{"compound": "Pb2Bi2S7", "space_group": "Imma", "method": "DFT-HSE06", "remark": "doubtful: it includes the strain energy of another functional's geometry", "formation energy per atom [eV atom⁻¹]": -0.04}
{"compound": "ZrMo2C2", "space_group": "#71", "method": "PET-MAD-S 1.6 (machine-learned potential)", "formation energy per atom [eV atom⁻¹]": -0.43}
{"compound": "MgPt5Al2", "space_group": "#139", "method": "EAM (force field)", "remark": "doubtful: it relaxed to a cell whose proportions differ from the given one's by over 8%", "isotropic shear modulus μ (Hill approximation) [GPa]": 53.90, "Young's modulus E in the Hill approximation [GPa]": 149.0, "elastic constant C11 [GPa]": 265.3, "elastic constant C12 [GPa]": 194.3, "elastic constant C13 [GPa]": 184.3, "elastic constant C33 [GPa]": 250.3}
{"compound": "Ni2VPO7", "space_group": "Cm", "system": "spins 120° spiral", "method": "DFT-PBEsol", "largest on-site spin moment [μB]": 1.526, "total energy relative to the ferromagnetically initialised calculation [meV per Ni atom]": -1.596}
{"compound": "SrCu2O3", "space_group": "#59", "system": "at 5 GPa", "method": "DFT-PBEsol", "cell parameter a [angstrom]": 3.887, "cell parameter along the b axis [angstrom]": 11.38, "length of lattice vector c [angstrom]": 3.368, "ρ [g/cm^3]": 5.856, "nearest-neighbor distance averaged over all atoms [angstrom]": 1.990, "d_min(Sr–first shell) [angstrom]": 2.567}
{"compound": "Y2SeO6", "space_group": "#121", "system": "-2% biaxial strain in the (110) plane", "method": "AM05", "calculated direct gap Eg,dir [eV]": 3.864}
{"compound": "AuAgPd2In2", "space_group": "P3m1", "method": "OFR2", "remark": "doubtful: it includes the strain energy of another functional's geometry", "formation energy per atom [eV atom⁻¹]": -0.32}
{"compound": "sulfur (S)", "space_group": "#15", "system": "at 6 GPa", "method": "HSE06+D3", "cell parameter a [angstrom]": 12.14, "cell parameter along the b axis [angstrom]": 9.383, "length of lattice vector c [angstrom]": 7.437, "ρ [g/cm^3]": 2.641, "nearest-neighbor distance averaged over all atoms [angstrom]": 2.008, "d_min(S–first shell) [angstrom]": 1.989, "observed": "S (α, orthorhombic, Fddd) at ambient pressure: density 2 g/cm³"}